When BaBO3 in P1 (at 1.5 gigapascals) is calculated with HISS, the volume is 15.2 Å³ per atom.
We ran PET-OMat-S (machine-learned potential) on Na2TlBiI4Br2 in P1 and found that its volume is 41.2 Å³ per atom.